Si_Al substitutional defect at the coincidence interface between RuAl(110) and O-terminated SiO2(0001) (α-quartz), one solute atom per 1.26 nm², with SiO2 strained 1.1% and -1% to fit a 10:6 surface-cell match at 0° rotation; r²SCAN (remark: this method missed its lab check; an idealized interface, with no sites tried inside the SiO2; the partner has distorted; may not be fully relaxed; the host has moments that may be an artifact; the interface was relaxed in a higher electronic state; the conductor would break within itself first; the fracture surfaces are metastable; the bare oxygen-rich face may have a lower form); Rice-Wang change in the work of separation per solute atom (negative if embrittling) (solute on the RuAl fracture surface): 0.03 eV; change in the work of separation per area (solute on the RuAl fracture surface): 0.00 J/m²
Ti3AlC(001)/a-HfO2/Ti3AlC(001) MIM structure, Al atom (bonded to 8 Ti at 2.69 to 3.12 Å, 1 Hf at 2.79 Å and 1 La at 3.18 Å; bonded to the added La; in the electrode's outer plane) at La on Hf's site (2.7 Å into the amorphous HfO2 from the electrode's outer plane) in a stack; LAK ΔSCF on r2SCAN geometries (remark: atoms' shifts narrowly missed their lab check; one small model of the interface; the stack's own moments are left out); core-level Al 2p binding energy (from the Fermi level, calibrated to one measured line): 71.56 eV
a free-standing (0001) film of 6 cation layers cut from wurtzite (P63mc) GaN, 2×2 cell, with 2 × (OH⁻ added on the positive face and H⁺ added on the negative face) per 35 Å² cell; r2SCAN+rVV10 (remark: not checked against measurements); mean bond length of O bound to 4 cations (at the polarization's positive face): 1.99 Å; mean Bader charge of O bound to 4 cations (at the polarization's positive face): -1.33 e
amorphous mixed oxide of indium, gallium and zinc in the atomic proportions 3:2:1, O atom (bonded to 3 In; 3.81 Å from the defect) at interstitial H (charge +1; as a hydroxyl; nearest metals Zn at 2.4 Å, Ga at 2.5 Å, Zn at 2.5 Å, In at 2.9 Å and In at 3.1 Å); r²SCAN (remark: such values missed their lab check; a learned potential made the glass); quadrupole coupling C_Q of ¹⁷O: 4.70 MHz; field-gradient asymmetry η: 0.54
amorphous gallium zinc oxide with an atomic Ga:Zn ratio of 1:5, Zn atom (bonded to 4 O; to 5 O without the defect; 3.90 Å from the defect) at interstitial H (charge -1; as a hydroxyl; nearest metals Zn at 2.3 Å, Zn at 2.4 Å, Zn at 2.5 Å, Ga at 2.5 Å and Zn at 2.7 Å); LAK on r2SCAN geometries (remark: such values missed their lab check; a learned potential made the glass; metals trap two of the electrons, and in HSE06 such forms are almost never as stable as charge +1; includes a lasting rearrangement of the glass); quadrupole coupling C_Q of ⁶⁷Zn: -18.2 MHz
β-Si3N4(0001) with 6.0 NH2 and 6.0 NH per nm², reaction N-H* + Zr(MeCp)2Me(OMe) → N-Zr(MeCp)2(OMe)* + CH4 (first ligand exchange), 1.50 nm² cell; HSE06-D3(BJ)//r2SCAN+rVV10; calculated gap of the thin slab with its surface states (before the step): 4.14 eV; highest occupied level of the slab (before the step, relative to vacuum): -4.86 eV; lowest unoccupied level of the slab (before the step, relative to vacuum): -0.73 eV; calculated gap of the thin slab with its surface states (at the transition state): 3.80 eV; calculated gap of the thin slab with its surface states (after the step, with any gaseous product gone): 4.10 eV; highest occupied level of the slab (after the step, with any gaseous product gone, relative to vacuum): -4.87 eV
bare Ir(111) slab, W atom (bonded to 5 Cl, and to 3 Ir of the surface) of intact adsorbed WCl5, areal coverage of 0.98 per square nanometer; r2SCAN on r2SCAN+rVV10 geometries; Bader charge of W (ground state): 1.81 e; Bader charge of W (with the core hole, counting its charge): 1.38 e; local spin moment of W (ground state): 0.65 μB; local spin moment of W (with the core hole): 0.74 μB; adsorbate's gain of Bader electrons with the core hole (which overstates the charge transfer): 1.20
CaMgSi2O6 in the amorphous state, one H2 molecule, energetically preferred site in one glass model, centered 2.56 Å from the nearest atom of the unperturbed network, closest approach H–O at 2.37 Å, guest at rest; r2SCAN+rVV10 (remark: a learned potential made the glass); Bader charge of the molecule: -0.01 e; bond length in the molecule: 0.748 Å; largest displacement of an atom of the glass: 0.05 Å; strain energy of the glass: 0.01 eV
β-ZrF4(100) with one extra ZrF4 unit, added Zr atom (originally bonded to 6 F) carrying 3 HCOO (the surface has 3 F fewer), A = 1.54 nm² per surface cell; r2SCAN+rVV10; Bader charge of the Zr atom: 2.84 e; total Bader charge of the ligands: -1.94 e; outward displacement of the Zr atom: 0.23 Å; length of the Zr atom's shortest bond to the surface: 2.05 Å; number of the Zr atom's remaining bonds to the surface: 3
near-interface H interstitial in the o-HfO2(100)/a-SiO2 stack, on the a-SiO2 side, 6.4 Å from interface 1, bonds: 1 O at charge +1, 1 Si at charge -1; TASK (remark: one site in one model; a metastable level in HSE06; the H stays a proton, with its electrons on the stack's own atoms; the same calculation in HSE06 missed its lab check); transition level above valence band of orthorhombic HfO2 (+1/0): 3.71 eV
α-quartz SiO2(10-10) with 7.6 vicinal silanols per nm², band of the rock of CH3 bonded to Si (mixed with the antisymmetric Si-C stretch of CH3 bonded to Si; motion of the slab's own bonds; the 3rd highest in wavenumber of 3 such; 2 modes per cell) at the reacting site after the step O-H* + SiMe3(NMe2) → O-SiMe3* + HNMe2, 1.3 nm² cell; HSE06-D3(BJ) (remark: not checked against measurements; the product may have lower forms; less sure, as it couples to atoms that were held); infrared intensity (per cell, field normal to the surface): 0.9 km/mol
fluorinated monoclinic HfO2(001), with 7.6 bridging F per nm², C atom (bonded to H and 2 C; one of 5 alike) of intact adsorbed aniline, coverage 0.95 per nm²; PBEsol ΔSCF on r2SCAN+rVV10 geometries (remark: not checked against measurements; one of several forms of this termination; the surface is metastable, as it has a lower form); core-level C 1s binding-energy shift (relative to C bonded to H and 2 C in gaseous aniline, a mean over 5 such atoms): 0.18 eV
zero-bias junction of w-Al0.86B0.14N(0001) with N-terminated TiN(111) on both sides, thickness: 8 cation planes, alloy ordering: zigzag chains of the minority cation, electrodes: B1 TiN strained to the film, domain state: single; r2SCAN+rVV10 (remark: not checked against measurements; an electrode reconstructed; an interface reacted); out-of-plane polarization in the film's middle as a share of the bulk's: 100 %
AlH(CH3)2 adsorbed on Al/Ru-terminated RuAl(110); detailed balance with unit sticking on r2SCAN+rVV10//rev-vdW-DF2 (remark: the same calculation in rev-vdW-DF2 missed its lab check on binding energies; some starts fell apart, so it may be short-lived; the slab's lower magnetic state isn't used); log10 of the desorption rate constant in s⁻¹ (200 °C): -15.6; log10 of the desorption rate constant in s⁻¹ (300 °C): -9.9; log10 of the desorption rate constant in s⁻¹ (400 °C): -5.8
4H-silicon carbide (P6_3mc), Mg_Si–N_C complex, lowest formation energy configuration for each q; HSE06 (remark: not checked against measurements); transition level above valence band (0/-1): 0.75 eV; pressure coefficient of the transition level's height above the valence band (0/-1): 1 meV/GPa; pressure coefficient of the transition level's depth below the conduction band (0/-1): 1 meV/GPa
Si–H bond-breaking reaction of silicon with HF in aqueous media (cluster model: Si(SiH3)3–H), extra explicit waters: 4, etchant: 1 M, mechanism: direct (no adduct), path: alternative to the lowest found; PBE0-D3(BJ)/SMD//B3LYP-D4 (remark: this method missed its lab check); Gibbs energy barrier at 25 °C (largest rise from the reactants or any minimum reached first): 97.9 kJ/mol